At the PBEsol level, aluminum substituting for boron (site 3 of 5) in B5N3As2 [Cm] (dopant: Al, 20%) shows a density of states within about 0.4 eV of the Fermi level of 0.158 states/eV per atom.

At the r2SCAN level, silver substituting for platinum (site 3 of 5) in Pt12Ni3Cu [P4/mmm] (dopant: Ag, 8.33%) (remark: doubtful) shows a net spin moment of the cell of 4.901 μB.

According to r2SCAN, aluminum substituting for cadmium in Rb2MgCdF6 [P4/mmm] (1 out of 4) has a substitution energy of -2.14 eV.

According to PBEsol, double perovskite Ca2AlTaO6(010) surface (5.4 Å thick) has an ionization energy of 5.06 eV.

According to TM, a neutral phosphorus vacancy (site 1 of 3) in In5GaP3As3 [Pm] (cell size N_atoms = 24) has a calculated gap between filled and empty levels of 0.000 eV.

At the r2SCAN+rVV10 level, bismuth substituting for tellurium (site 4 of 8) in Mg3Cd5Te8 [Pm] (1 out of 16) (remark: doubtful: it includes the strain energy of another functional's geometry) shows a substitution energy of 2.44 eV.

According to r2SCAN, HfOsAs(10-10) surface [P-62m] (22.5 Å thick) has a work function of 3.94 eV.

According to PBEsol, tantalum substituting for indium in NaCl-type InAs (1 out of 16) (remark: doubtful) has a substitution energy of -0.16 eV.